compound; system; functional; remark; ¹⁷O quadrupole coupling C_Q (eQV_zz/h) [MHz]; electric field gradient asymmetry parameter
am-InGaZnO4; "O atom (bonded to 2 Ga and 2 Zn; 2.80 Å from the defect) at an O vacancy holding one H (charge +1; as H on metal; the missing O was bonded to 1 In, 1 Ga and 2 Zn; nearest metals Zn at 2.1 Å, Ga at 2.1 Å, In at 2.1 Å, Zn at 2.3 Å and Zn at 3.3 Å)"; r²SCAN; "such values missed their lab check; a learned potential made the glass"; -2.93; 0.25